First-principles data

forsterite (Mg₂SiO₄) in Pnma, neutral missing Si atom (v_Si), μ_Si at the Si-rich limit
functional: r2SCAN meta-GGA
formation energy: 13.7 eV

Ba2CaC6O6N6 in R-3, neutral Ba vacancy, Ba-rich
functional: r2SCAN meta-GGA
formation energy: 11.0 eV

SrScSi4N7 in P63mc, neutral Sr vacancy, Sr-rich
functional: r2SCAN meta-GGA
formation energy: 7.4 eV

orthorhombic In₄As₃P in Pmm2, neutral missing As atom (v_As), 1c site (0.5, 0, 0.25), under As-rich conditions
functional: r²SCAN+rVV10
formation energy: 2.7 eV

orthorhombic GaPd₂Y in Pnma, neutral missing Y atom (v_Y), μ_Y at the Y-rich limit
functional: r2SCAN meta-GGA
formation energy: 3.6 eV

rhombohedral IrMg₃O₆ in R3̄, neutral missing Mg atom (v_Mg), μ_Mg at the Mg-rich limit
functional: r2SCAN meta-GGA
formation energy: 7.8 eV

orthorhombic Pd₇Se₄ in P2₁2₁2, neutral missing Se atom (v_Se), Wyckoff 2a, (x, y, z) = (0, 0, 0.67), Se-rich chemical potentials
functional: r2SCAN meta-GGA
formation energy: 2.0 eV

tetragonal Mn₂YbSi₂ in I4/mmm, neutral missing Mn atom (v_Mn), μ_Mn at the Mn-rich limit
functional: r2SCAN meta-GGA
formation energy: 1.8 eV

cubic Zn₇CdSe₈ in F4̄3m, neutral missing Se atom (v_Se), Wyckoff position 16e at (0.87, 0.87, 0.87), Se-rich limit
functional: r2SCAN meta-GGA
formation energy: 3.2 eV

Na2B12H12 in P21/c, neutral Na vacancy, Na-rich
functional: r2SCAN meta-GGA
formation energy: 5.0 eV

Zn2GeSiP4 in I-4, neutral Zn vacancy, site 2a at 0 0 0, Zn-rich
functional: r2SCAN meta-GGA
formation energy: 3.4 eV

tetragonal IrLaGe₃ in I4mm, neutral missing Ge atom (v_Ge), Wyckoff 2a, (x, y, z) = (0, 0, 0.58), Ge-rich chemical potentials
functional: r2SCAN meta-GGA
formation energy: 1.9 eV